First-principles data

PBEsol predicts that monoclinic LaY$_{3}$O$_{6}$(010) in Cm (film thickness 3.7 Å) has an electron affinity of 1.84 eV.
r2SCAN+D3(BJ) gives trigonal HgMg$_{3}$S$_{2}$Se$_{2}$(11$\bar{2}$0) in P3m1 (film thickness 6.2 Å) (remark: doubtful: it includes the strain energy of another functional's geometry) a surface energy of 0.60 J/m².
PBE predicts that the (110) surface of half-Heusler ScAuSn in F-43m (4.6 Å film) has an electron affinity of 3.75 eV.
r2SCAN predicts that rutile-type ruthenium(IV) oxide(001) (film thickness 4.6 Å) has a mean distance to the nearest neighbour of 1.870 Å, a distance between the film's outermost nuclei of 2.961 Å and a shortest distance between two atoms of 1.849 Å.
SCAN predicts that O$_{\mathrm{i}}^{0}$ in rhombohedral ScGaN$_{2}$ in R$\bar{3}$m (cell size N$_{atoms}$ = 28) has a theoretical widest gap near the Fermi level of 2.159 eV and a theoretical gap between filled and empty levels of 2.159 eV.
PBEsol gives tetragonal Cd$_{2}$SiGeAs$_{4}$ in I$\bar{4}$ a volume of 24.3 Å³ per atom.
r2SCAN gives F$_{\mathrm{i}}^{0}$ in hexagonal boron nitride (BN) in P$\bar{6}$m2 (cell size N$_{atoms}$ = 36) a net spin moment of the cell of 1 μB and a largest spin moment on one atom of 0.085 μB.
PBEsol predicts that V$_{\mathrm{S}}^{0}$ in α-magnesium sulphate (36-atom supercell, referenced to the pure elements) has a defect formation energy of 9.17 eV.
PET-OMat-S (machine-learned potential) gives the (010) surface plane of orthorhombic silver sulphide (Ag$_{2}$S) in Cmcm (film thickness 3.7 Å) a surface energy of 0.08 J/m².
rigid-ion Morse (force field) gives the (001) surface plane of monoclinic magnesium metasilicate (MgSiO$_{3}$) in C2/m (film thickness 16.7 Å) a surface energy of 1.59 J/m².
PBE+D3(BJ) predicts that a two-dimensional crystal of 3R-MoSSe in R3m (2-layer) (remark: doubtful) has an electron affinity of 4.84 eV.
Experiment gives Ta2O5 (phase not stated) an electron affinity of 3.2 eV. LAK predicts that the (110) surface plane of orthorhombic tantala (Ta$_{2}$O$_{5}$) in Cmmm (film thickness 11.1 Å) has an electron affinity of 3.75 eV.